When Rh2TiHfBa2As4 in C222, #21 is calculated with PET-OMAD-S (machine-learned potential), the bulk elastic modulus is 68 GPa.

When AlGaMgSe2Te2 in C2, #5 is calculated with PBEsol, the bulk elastic modulus is 33 GPa.

We ran PBEsol on AlGa2B2N5 in R3m, #160 and found that its bulk elastic modulus is 233 GPa.

When ordered Si0.5Ge0.125Sn0.375 in Amm2, #38 is calculated with LDA, the bulk elastic modulus is 69 GPa.

We ran PET-MAD-S 1.6 (machine-learned potential) on Al3GaSb2As2 in Pmm2, #25 and found that its bulk elastic modulus is 58 GPa.

We ran PET-MAD-S 1.6 (machine-learned potential) on AlAgSeTe in I212121, #24 and found that its bulk elastic modulus is 49 GPa.

We ran PBEsol on CdPbCaO2Cl2 in Cm, #8 and found that its bulk elastic modulus is 44 GPa.

We ran PET-MAD-S 1.6 (machine-learned potential) on Cu2Rh2ScHfSi4 in C222, #21 and found that its bulk elastic modulus is 161 GPa.

We ran PBEsol on Ti2TaSiC4 in P3m1, #156 and found that its bulk elastic modulus is 188 GPa.

When A15 PdV3 is calculated with PET-OMAD-S (machine-learned potential), the bulk elastic modulus is 208 GPa.

We ran PET-MAD-S 1.6 (machine-learned potential) on Pt4Sc4MgLi3 in P-1, #2 and found that its bulk elastic modulus is 89 GPa.

When Sr2Cu2ZrSe5 in C2/m is calculated with PBEsol, the bulk elastic modulus is 54 GPa.

We ran vdW-DF2 on Mg2SeTe in P4/mmm and found that its bulk elastic modulus is 44 GPa.

We ran MACE-MPA-0 (machine-learned potential) on GaBaPO in P3m1, #156 and found that its bulk elastic modulus is 53 GPa.

When Ti2PtNiAl2 in P-6m2 is calculated with PET-OMat-S (machine-learned potential), the bulk elastic modulus is 146 GPa.

We ran PBEsol on Ga2InBSb4 in Pm, #6 and found that its bulk elastic modulus is 55 GPa.

When Cu2Mg2Ca3As4 in P-3m1, #164 is calculated with PBEsol, the bulk elastic modulus is 62 GPa.

When Al3AuZr2 in R-3m, #166 is calculated with EAM (force field), the bulk elastic modulus is 114 GPa.

When ZnHg2SeTe2 in P3m1 is calculated with LDA, the bulk elastic modulus is 52 GPa.

When Ca2Pb2IBr7 in Cm, #8 is calculated with rVV10, the bulk elastic modulus is 17 GPa.

When AlInYLa in F-43m, #216 is calculated with PBEsol, the bulk elastic modulus is 60 GPa.

We ran PBEsol on Fr2AsCl5 in I4mm, #107 and found that its bulk elastic modulus is 10 GPa.

We ran PET-OMAD-S (machine-learned potential) on BeZn4S5 in R3m and found that its bulk elastic modulus is 79 GPa.

We ran PBEsol on Zn5Cd2Te7 in R3m, #160 and found that its bulk elastic modulus is 47 GPa.

We ran PBEsol on ScCaCsF6 in P-6, #174 and found that its bulk elastic modulus is 76 GPa.

When Sn2GeSiO8 in C2/m, #12 is calculated with r2SCAN, the bulk elastic modulus is 243 GPa.

When Bi2ZnCuY2O2 in P-4m2, #115 is calculated with PBEsol, the bulk elastic modulus is 71 GPa.

We ran PBEsol on NbHf3C2Si2 in P3m1, #156 and found that its bulk elastic modulus is 185 GPa.

When GaRuCa2N in P4/mmm, #123 is calculated with PBEsol, the bulk elastic modulus is 88 GPa.

We ran PBEsol on CuPtLaCa in Amm2, #38 and found that its bulk elastic modulus is 63 GPa.

When In9ZrHf2 in Fmmm, #69 is calculated with PBEsol, the bulk elastic modulus is 89 GPa.

When SnSi2Ge3 in Imm2, #44 is calculated with PBEsol, the bulk elastic modulus is 70 GPa.